DFT results

formula & case & functional & remark & average bond length for the stretching mode [angstrom] \\
\hline
hydroxylated α-cristobalite SiO$_{2}$(101) (single silanols, 4.9 OH/nm²) & band of the antisymmetric C-H stretch of CH2 bonded to C and Mo (one mode per cell) at the reacting site after the step O-MoCl4* + BEt3 → O-MoEtCl3* + BEt2Cl (earlier: MoCl5 binds at O-H and loses Cl as HCl), supercell cross-section 1.6 nm² & rev-vdW-DF2 & the product may have lower forms & 1.097 \\